Calculated properties

[r2SCAN+rVV10] substitutional Sc on the Al site with a paired N vacancy at the 180° domain boundary on the (10-10) plane in wurtzite AlN, the zigzag inversion boundary IDB*, charge +1, defect at (0.333, 0.667, 0) and (0.333, 0.667, 0.5) of the non-polar parent's cell, one defect per 93 Å² of wall: shortest bond length of Sc at its most favourable position at the domain wall = 2.00 Å, QTAIM (Bader) net charge of Sc at its lowest-energy position at the domain wall = 1.85 e, min. Sc bond length (preferred domain) = 2.01 Å, Bader charge of Sc in its preferred domain = 1.80 e
[r2SCAN+rVV10] Sc_Al–O_N complex at the 180° domain wall lying in the (21-30) plane of wurtzite AlN, an IDB* with a kink every 2½ cells, whose step moves those kinks, charge +1, defect at (0.333, 0.667, 0) and (0.333, 0.667, -0.5) of the non-polar parent's cell, one defect per 82 Å² of wall: shortest bond length of Sc at its most favourable position at the domain wall = 1.99 Å, QTAIM (Bader) net charge of Sc at its lowest-energy position at the domain wall = 1.91 e, shortest bond length of O at its most favourable position at the domain wall = 1.88 Å, QTAIM (Bader) net charge of O at its lowest-energy position at the domain wall = -1.74 e, min. Sc bond length (preferred domain) = 2.01 Å, Bader charge of Sc in its preferred domain = 1.90 e